Calculated properties

At the LDA level, neutral antisite Pt on the Al sublattice (next to 6 Al and 8 Ni) in orthorhombic Al6Ni5Pt (Pmmm) (24-atom cell) shows a density of states within about 0.4 eV of the Fermi level of 0.475 states/eV per atom.
According to r2SCAN, monoclinic Y6AsSb5 (010) (C2/m) (12.8 Å film) has a density of states within about 0.2 eV of the Fermi level of 0.214 states/eV per atom.
At the SOGGA11 level, Si substituting for Be in beta-beryllium monoxide (1 in 16) shows a median energy of the optical transitions of 12.42 eV.
At the rSCAN level, cubic IrBaCsH6 (110) (F-43m) (5.8 Å film) shows an ionization energy of 4.12 eV.
At the LDA level, cubic In2Sc6N (111) (Fm-3m) (20.6 Å film) shows a density of states within about 0.2 eV of the Fermi level of 1.024 states/eV per atom.
At the HSE06 level, rhombohedral Ga3AlMn3YO12 (R-3) (remark: not the ground state) shows a computed band gap of 4.52 eV.
At the HSE06 level, Cl substituting for S in orthorhombic SnAu2BaS4 (I222) (1 in 16) shows a computed gap between filled and empty levels of 0.903 eV, a net spin moment of the cell of 1 μB and a largest spin moment on one atom of 0.199 μB.
According to r2SCAN, rhombohedral AgIr3Sc4 (R-3m) has a lattice constant a of 4.598 Å and a lattice constant c of 22.62 Å.
At the r2SCAN level, tetragonal Hg5SeTe4 (I-4) shows a formation energy of -0.20 eV per atom.
According to r2SCAN, the (101) surface of Hf5Ru4Co (P4/mmm) (6.3 Å film) has a work function of 3.63 eV.
At the PBEsol level, trigonal Bi2AgNi (P-3m1) shows an elastic Debye temperature of 189.8 K.
According to PBEsol, the (100) surface of NpAl4 (Imma) (4.4 Å film) (remark: not the ground state) has a work function of 3.69 eV.
At the rSCAN level, monoclinic PtNi3Co2Si6 (Pm) shows a computed band gap of 0.00 eV.
At the r2SCAN level, a (110) film of Al4CuCoRu2 (about 8 Å thick, with Ag for the outermost Al) shows a density of states within about 0.2 eV of the Fermi level of 0.541 states/eV per atom, a spin polarisation near the Fermi level of -11.74 % and a largest spin moment on one atom of 1.959 μB.
At the PBEsol level, triclinic SbAlTe3 (100) (P-1) (8.1 Å film) shows an electron affinity of 4.18 eV.
According to r2SCAN, a neutral Po vacancy in Rb5AuO2Po (P4/mmm) (36-atom cell, from the pure elements) has a formation energy of 3.84 eV.
At the r2SCAN level, the (110) surface of RhPt2Ni2Al5 (P4/mmm) (8.3 Å film) shows a density of states within about 0.2 eV of the Fermi level of 0.395 states/eV per atom.
At the PBEsol level, monoclinic RhNiTa (C2) shows a volume of 13.9 Å³ per atom.
According to LDA, a (010) film of Cs2Se (about 10 Å thick, with Rb for the outermost Cs) has an electron affinity of 1.61 eV.
At the r2SCAN level, Cl substituting for N in cubic AuMg3N (Pm-3m) (1 in 8) shows a lattice constant a of 4.296 Å, a mean distance from the doped site to its 6 nearest neighbours of 2.416 Å and a change in volume per atom of 4.959 %.
According to PBEsol, W substituting for Mo in hexagonal Ni5Mo (P-62m) (1 in 6) has a density of states within about 0.4 eV of the Fermi level of 1.121 states/eV per atom.
According to HSE03, vanadium substituting for Mn in trigonal manganese ditelluride (MnTe2) (P-3m1) (1 in 9) has a largest spin moment on one atom of 4.103 μB.
According to r2SCAN, the (11-20) surface of KRuTeO6 (P312) (7.8 Å film) (remark: not the ground state) has a surface energy of 0.59 J/m².
At the PBEsol level, a neutral Pt-site vacancy (6-fold site) in monoclinic Au2Pt7Sr3 (C2/m) (36-atom cell) (remark: doubtful: it relaxed to a cell whose proportions differ from the given one's by over 8%) shows a density of states within about 0.4 eV of the Fermi level of 0.490 states/eV per atom.